Calculated properties

compound & method & remark & result \\
\hline
Si/Al(100) (single adatom) & transition-state theory on PBEsol with r2SCAN+rVV10's prefactor & the same calculation in r2SCAN+rVV10 missed its lab check on barriers & rate per path of hopping in the easiest direction (25 °C) 0.0017 s⁻¹; rate per path of hopping in the easiest direction (100 °C) 2.1 s⁻¹; rate per path of hopping in the easiest direction (250 °C) 7600 s⁻¹; rate per path of hopping in the easiest direction (400 °C) 700000 s⁻¹ \\
W on Ru(0001)-supported pseudomorphic bilayer Pt (one adatom) & transition-state theory on PBEsol & not checked against measurements; the adatom is metastable, as it's lower once it enters or rearranges the surface; the added element's arrangement is assumed; the prefactor is assumed, and may be tenfold off & rate per path of hopping in the easiest direction (25 °C) 1.4e+10 s⁻¹; rate per path of hopping in the easiest direction (100 °C) 6.1e+10 s⁻¹; rate per path of hopping in the easiest direction (250 °C) 3.4e+11 s⁻¹ \\